Calculated properties

## TaFe4Pd (F-43m)
MACE-MPA-0 (machine-learned potential) results
formation energy: -0.16 eV/atom

## Hf2ZrS3Te3 (P3m1)
HSE06 results
remark: doubtful: it includes the strain energy of another functional's geometry
formation energy: -1.35 eV/atom